First-principles data

Q: What does GLLB-SC give for Na2BaGeSSe3 (#8) ((001) biaxial strain, ε∥ = +2%, ε⊥ = 0)?
A: The hole mass (harmonic mean over directions) is 1.214 m_e.

Q: What does PBEsol give for SnInCuTeSe3 (#1) (-2.4% uniaxial strain parallel to [010])?
A: The volume is 27.0 Å³ per atom.

Q: What does HSE06 give for AlTi2O5 (#63)?
A: The calculated band gap is 0.00 eV.

Q: What does PBEsol give for Sc6O (#162) (-1.2% (0001) biaxial strain)?
A: The volume is 19.8 Å³ per atom.

Q: What does LDA give for BiPbTe3 (#162) (remark: doubtful: it includes the strain energy of another functional's geometry)?
A: The energy of formation is -0.01 eV per atom.

Q: What does PBEsol give for Mg2HgZnSe3S (Cm) (at 1.5 GPa)?
A: The mean electron mass is 0.13 electron masses.

Q: What does PBEsol give for K3AlP2 (C2/c) (remark: without LO-TO splitting)?
A: The top optical phonon is 616 cm⁻¹.

Task: estimate the r2SCAN result for Co3MoSi5 (#156).
Answer: density of states within about 0.2 eV of the Fermi level 0.211 states/eV per atom

Q: What does r2SCAN give for AlY3La4O12 (#2) (+2.4% (100) biaxial strain)?
A: The calculated smallest direct gap is 4.742 eV.

Q: What does PBEsol give for FeCsF6 (#166)?
A: The energy of formation is -2.17 eV per atom.

Task: estimate the DD-PBE0 result for CB4Cl6O (#160).
Answer: calculated band gap 6.86 eV

Q: What does GW (G₀W₀@r2SCAN) give for ordered ZrPtSn0.25Ge0.25Si0.5 (#6)?
A: The calculated band gap is 1.57 eV.

Task: estimate the PBEsol result for NiCo4Rh3 (#6).
Answer: lattice constant a 5.141 Å, lattice constant b 2.587 Å, lattice constant c 7.105 Å, density 10.60 g/cm³, mean distance to the nearest neighbour 2.461 Å and β of the conventional cell 90.09 °

Task: estimate the RS-DDH result for Mg2PbCl6 (P-31m) (+3% biaxial strain in the (0001) plane).
Answer: calculated band gap 6.12 eV

Task: estimate the MACE-MPA-0 (machine-learned potential) result for CdPt2Cr (#123) (+1.2% uniaxial strain parallel to [110]).
Answer: volume 16.1 Å³ per atom

Task: estimate the HSE06 result for Hg3PbSSe3 (#156).
Answer: volume 30.9 Å³ per atom

Task: estimate the r2SCAN result for Ga2Co5Mn (#139).
Answer: density of states within about 0.2 eV of the Fermi level 0.324 states/eV per atom, spin polarisation near the Fermi level 21.43 % and largest spin moment on one atom 3.310 μB

Q: What does SevenNet-l3i5 (machine-learned potential) give for AlYCO (#186)?
A: The lowest optical phonon at the zone centre (negative if imaginary) is 96.54 cm⁻¹.

Task: estimate the optB86b-vdW result for SnSi2 (I4/mmm).
Answer: energy of formation 0.36 eV per atom

Task: estimate the PET-MAD-S 1.6 (machine-learned potential) result for Ti8SiGeC4S2 (Imm2).
Answer: volume 12.8 Å³ per atom

Q: What does HSEsol give for InHfMg2 (#123) (remark: without LO-TO splitting)?
A: The top optical phonon is 281 cm⁻¹.

Task: estimate the PBEsol+DMFT result for Ga3Ni4Fe (#123).
Answer: calculated band gap 0.00 eV

Task: estimate the PBEsol result for YLa3Ca2O8 (#38).
Answer: energy of formation -3.03 eV per atom

Q: What does HSE06+D3(BJ) give for C10Br22 (P-1) (remark: doubtful: the cells may differ in a second way, such as a distortion that only some of them made, so their differences needn't come from the stated change)?
A: The volume is 24.5 Å³ per atom.

Q: What does r2SCAN give for In3Al5As3Sb5 (R3m) (on the lattice of Ga3Al5As3Sb5)?
A: The shear modulus (Hill average) is 30.62 GPa, the Young's modulus (Hill average) is 81.15 GPa, the elastic constant C11 is 123.2 GPa, the elastic constant C12 is 55.04 GPa and the elastic constant C13 is 50.70 GPa.

Task: estimate the WC result for ordered Mg0.5Cd0.5S (#164).
Answer: calculated band gap 1.31 eV

Task: estimate the PBEsol result for GaFeMnV (#216).
Answer: lowest optical phonon at the zone centre (negative if imaginary) 210.4 cm⁻¹

Q: What does PET-OMat-S (machine-learned potential) give for GaCrB2O6 (#148) (+1.5% uniaxial strain parallel to [0001])?
A: The energy relative to the unstrained cell is 1.168 meV/atom and the uniaxial stress, positive in tension is 2.666 GPa.

Q: What does PET-MAD-S 1.6 (machine-learned potential) give for AgCuAl2S4 (I-42m)?
A: The volume is 19.7 Å³ per atom.

Task: estimate the HSE06 result for CsPO2 (#152).
Answer: volume 24.5 Å³ per atom

Task: estimate the SevenNet-l3i5 (machine-learned potential) result for Cd7BeS7Se (R3m).
Answer: volume 25.1 Å³ per atom

Task: estimate the r2SCAN result for ordered Ge0.5Sn0.5NbC (#119) (remark: doubtful: it includes the strain energy of another functional's geometry).
Answer: energy of formation 0.60 eV per atom